GaAlBi2 in P1, As substituting for Bi (site 6 of 6), 1 in 12 by PBE+D3 (remark: doubtful: it includes the strain energy of another functional's geometry) => substitution energy -0.71 eV
orthorhombic PbSi2C3 in Imm2, P on the Si site, 1 in 10 by GGA-PBE => substitution energy 1.43 eV
monoclinic Nb6AsP5 in C2, W on the Nb site (site 4 of 4), 1 in 30 by r²SCAN => substitution energy 1.24 eV
monoclinic In3Ga2AlN6 in Cm, Ge on the Ga site (site 1 of 2), 1 in 6 by MACE-MPA-0 (machine-learned potential) => substitution energy 0.66 eV
orthorhombic TiSnF8 in Cmmm, Pb on the Ti site, 1 in 4 by LDA (remark: doubtful: it includes the strain energy of another functional's geometry) => substitution energy 8.16 eV
rhombohedral CuCrS2 in R3m, Cl on the S site (4-fold site), 1 in 14 by PET-OMat-S (machine-learned potential) => substitution energy 0.22 eV
hexagonal NbWSe4 in P-6m2, vanadium on the W site, 1 in 4 by PET-OMat-S (machine-learned potential) (remark: doubtful: it includes the strain energy of another functional's geometry) => substitution energy -0.56 eV
MgZn3O4 in P3m1, Bi substituting for Mg, 1 in 4 by LDA => substitution energy 5.81 eV